Computed values

| compound | space group | case | functional | remark | result |
|---|---|---|---|---|---|
| Cd2HgZn3S6 | P3m1 | - | MACE-MPA-0+D3(BJ) (machine-learned potential) | - | E_form -0.7 eV atom⁻¹ |
| Cr2Mn3Al | P4/mmm | +1.5% biaxial strain in the (001) plane | HSEsol | - | lowest zone-centre optic mode frequency (negative when imaginary) 127.1 cm⁻¹ |
| SrThBr6 | R-3, rhombohedral | fixed SrThCl6 cell | SG4 | - | lowest zone-centre optic mode frequency (negative when imaginary) 31.84 cm⁻¹ |
| CsKScBiSe4 | P2/m, monoclinic | - | DFT (r2SCAN) | - | static k value 21 |
| CuGaSeTe | I212121, orthorhombic | - | PBE0+SOC | - | average volume per atom 25 Å³ per atom |
| Ti5V3 | P4/mmm | - | hybrid DFT (HSE06) | doubtful: it includes the strain energy of another functional's geometry | E_form 0.2 eV atom⁻¹ |
| Sn2Pb3Se2Te3 | R3m | - | hybrid DFT (HSE06) | doubtful | direction-averaged hole mass m_h (harmonic mean) 0.132 mₑ |
| Ti6PtAs2 | P-62m, hexagonal | - | r2SCAN+SOC | - | computed energy band gap 0.0 eV |